DFT results

When the Ba-Pd-Ga compound BaPdGa6 (space group P4/mmm) is calculated with r2SCAN, the G is 34 GPa and the modulus of elasticity is 87 GPa.
We ran r2SCAN+U on terbium chromate(V) (TbCrO4) (space group I41/amd) and found that its G is 50 GPa and its modulus of elasticity is 135 GPa.
We ran r2SCAN+rVV10 on In2Ca2SeS4 (space group P-3m1) and found that its G is 17 GPa and its modulus of elasticity is 46 GPa.
When lithium lutetium oxide (LiLuO2) (space group I41/amd) is calculated with r2SCAN, the G is 66 GPa and the modulus of elasticity is 164 GPa.
When bismuth indium selenide (BiInSe) (space group Pnma) is calculated with r2SCAN+rVV10, the G is 17 GPa and the modulus of elasticity is 42 GPa.
We ran r2SCAN on Y5BSe4 (space group I4/m) and found that its G is 52 GPa and its modulus of elasticity is 128 GPa.
When LaPr3Ga4O12 (space group Pm) is calculated with r2SCAN, the G is 90 GPa and the modulus of elasticity is 231 GPa.
We ran r2SCAN on LuHf5Si4 (space group Amm2) and found that its G is 96 GPa and its modulus of elasticity is 233 GPa.
When Ca5Si2Bi (space group I4/mcm) is calculated with r2SCAN, the G is 33 GPa and the modulus of elasticity is 78 GPa.
When HfTaNi6 (space group P-6m2) is calculated with r2SCAN, the G is 94 GPa and the modulus of elasticity is 246 GPa.
When V6MnGa (space group P4/mmm) is calculated with r2SCAN, the G is 56 GPa and the modulus of elasticity is 149 GPa.
When Y3CBi (space group Pm-3m) is calculated with r2SCAN, the G is 55 GPa and the modulus of elasticity is 134 GPa.